Simulation summary

Formula & Space group & Case & Functional & Remark & Surface energy [J/m²] \\
\hline
In₅TaTi₆(0 1 0) surface & Cmmm & 6.6 Å thick & HSE06 & doubtful: it includes the strain energy of another functional's geometry & 1.44 \\